First-principles data

formula & space group & theory & CBM effective mass [m0] \\
\hline
Mg2SiTe2Se2 & Fmm2 & DFT (r2SCAN) & 0.67 \\
SnRb2Cl4Br2 & I4/mmm & DFT (PBEsol) & 0.41 \\